DFT results

r2SCAN+rVV10 gives a neutral sulfur vacancy defect in Bi3SbS6 (No. 11) (S-rich regime) a defect formation energy of 1.8 eV.

DFT (r2SCAN) predicts that K4Ge2Si3O12 (No. 167) has a net moment of 0.0 μB per atom.

hybrid DFT (HSE06) gives Ba2SbH (P4/nmm) a calculated least direct gap of 1.19 eV.

r2SCAN+rVV10 gives the (11-1) surface of K3BP2 (No. 15) (remark: about 0.9 eV less on a face of like energy) a semilocal electron affinity of 1.21 eV and a semilocal ionisation energy of 3.22 eV.

r2SCAN+rVV10 gives TbSbTe (P4/nmm) a density of 8.10 g/cm³, an energy above competing phases of -91 meV/atom and a states at Fermi level of 0.18 per eV per atom.

hybrid DFT (HSE06) predicts that KInO2 (No. 166) has a calculated least direct gap of 3.87 eV and a calculated band gap with spin-orbit coupling of 3.73 eV.

DFT (r2SCAN) predicts that LiCoN (No. 62) has a shear modulus of 45 GPa and a Young's modulus of 110 GPa.

DFT (r2SCAN) predicts that EuNiSi3 (No. 107) has a shear modulus of 68 GPa and a Young's modulus of 168 GPa.